[r2SCAN] In2AlAs2Sb (I-4m2), at 6 GPa: relative volume change = -8.288 %
[PBEsol] RuPt (P4/nmm): atomic volume = 14 Å3/atom